First-principles data

Compound  Symmetry  Case  Method  Bi self-force constant (same in all directions) [eV/Å²]
zinc blende InP  F4̄3m  Bi_P defect, neutral charge state  r²SCAN  9.8